Crystal	System	Theory	Remark	Core-level F 1s binding energy (from the vacuum level of the adsorbate-free surface, calibrated to one measured line) [eV]
fluorinated (-111) surface of monoclinic HfO2 with 18.3 F atoms per nm²	F atom (in a molecule with no bond to the surface; bonded to Cl; F-Cl 1.63 Å) of intact adsorbed ClF3, coverage 0.76 per nm²	HSE06 ΔSCF on r²SCAN+rVV10 geometries	its lab check passed, but had no case like this; the surface is metastable, as it has a lower form; partly dissociated, with a bond stretched by over 18%; a bond of the surface opens; less sure, as electrons probably drifted into a level that the hole pulls down	694.15